First-principles data

Crystal & Space group & Case & Functional & Result \\
\hline
ZrGeAs & P4/nmm & - & phonons alone in PBEsol, at 300 K & electron mean free path at 300 K 8.8 nm \\
PdAg2 intermetallic & I4/mmm & - & PBEsol & theoretical density 11.25 g cm⁻³; density of states at the Fermi energy 0.37 per eV per atom \\
TlPbCl3 & Cmcm & - & DD-r2SCANH with spin-orbit coupling & calculated electronic band gap 4.0 eV \\
Na2LiI5 & C2/m & - & r2SCAN+rVV10 & atomic volume 34 Å³ per atom \\
RbRh2P2 (rubidium rhodium phosphide) & I4/mmm & - & r2SCAN & phonon-limited electrical resistivity at 300 K in the lowest-resistivity direction 13.86 μΩ·cm; ratio of the resistivity along the least conductive direction to that along the most conductive 20.67; r2SCAN electron-phonon resistivity at 77 K in the Ziman approximation 2.43 μΩ·cm; r2SCAN relative temperature coefficient of the electron-phonon resistivity, d(ln ρ)/dT, at 300 K 0.39 % per K; τ_Drude (300 K, r2SCAN) 20.4 fs; r2SCAN plasma frequency 3.44 eV \\
Nb2O3BrCl3 & Pna21 & - & r2SCAN & net magnetization 0.0 μB/atom \\
Y2MgRh intermetallic & Fm-3m & - & a learned potential, quasi-harmonic to first order, on a structure that the potential relaxed and DFT didn't & α_c (300 K, MLIP) 13.2 ppm/K \\
NbMoS3 & P21/m & - & r2SCAN & atomic volume 17 Å³ per atom \\
half-Heusler ScPtSb & F-43m & - & r2SCAN+rVV10 & m_e* 1.06 m0 \\
Ba2SrIn3 intermetallic & P-3m1 & - & r2SCAN & theoretical density 5.28 g cm⁻³; atomisation energy per atom 2.69 eV per atom \\
LiLu2CuSe4 & P21/m & - & r2SCAN+D4 & theoretical density 6.74 g cm⁻³; E_hull (compound itself excluded from the hull) 44 meV/atom \\
Zn2Ga2TaN5 (zinc gallium tantalum nitride) & Imm2 & temperature: 300, grain: 20 & Boltzmann equation in PET-OMAD (on a structure that the potential relaxed and DFT didn't) & directionally averaged lattice contribution to the thermal conductivity at 300 K (MLFF + BTE) 35.30 W/(m·K); maximum directional lattice thermal conductivity κ_lat at T = 300 K (BTE with MLIP force constants) 46.90 W/(m·K); lattice contribution to the thermal conductivity at 300 K, minimized over direction (Boltzmann equation, ML interatomic potential) 27.2 W/(m·K); ratio of κ_L along the most conductive direction to that along the least conductive at 300 K (Boltzmann transport, ML interatomic potential) 1.72; isotopically pure mean κ_L at 300 K (MLIP, BTE) 37.60 W/(m·K); average phonon broadening relative to mode frequency at 300 K from the BTE with a machine-learning force field 0.6 % \\
NbPd intermetallic & P4/mmm & - & r2SCAN & formation energy per atom -0.3 eV per atom \\
potassium nitrate & Pmmn & - & HSE06, on the structure from r2SCAN & high-frequency dielectric constant (HSE06) 2.28 \\
BaSn4Te5 (barium tin telluride) & I4/m & - & HSE06 & calculated smallest direct band-gap energy E_g,dir 1.05 eV \\
AgGaGeSe4 & I-4 & - & r2SCAN+rVV10 & minimum optical phonon frequency at q = 0 48 cm^-1; maximum zone-center phonon frequency with LO-TO splitting 292 cm^-1 \\